Computed values

Compound, Space group, System, Theory, Result
N3Ta2W, #174, -2.25% uniaxial strain along [0001], DFT-PBE, density of states within about 0.2 eV of the Fermi energy 0.361 states/eV per atom; strain energy Es 9.125 meV atom⁻¹; uniaxial normal stress (compression negative) -11.56 GPa
S8Sn3Zr, -, "sheet, -2.4% biaxial strain in its plane", DFT-r2SCAN, directional harmonic mean hole mass ⟨1/mh*⟩⁻¹ 0.366 m₀; strain energy Es 14.43 meV atom⁻¹; mean normal membrane stress (tension positive) -2.529 N/m
β-GaS, P63/mmc, +1.5% biaxial strain in the (0001) plane, PBE+D3(BJ), strain energy Es 3.922 meV atom⁻¹; average in-plane stress (tensile positive) 1.895 GPa
HfO7Sr3Zr, #107, -, HSE03, calculated band gap Eg 4.60 eV